Calculated properties

Within r²SCAN, an O atom (bonded to 1 In and 2 Ga; 2.90 Å from the defect) at interstitial H (charge +1; as a hydroxyl; nearest metals Ga at 2.4 Å, Ga at 2.5 Å, Ga at 2.5 Å, Ga at 2.6 Å and Zn at 2.8 Å) in amorphous InGaZnO4 of low density (5.24 g/cm³) (remark: such values missed their lab check; a learned potential made the glass) is found to have a quadrupole coupling C_Q of ¹⁷O of 4.83 MHz and a field-gradient asymmetry η of 0.51.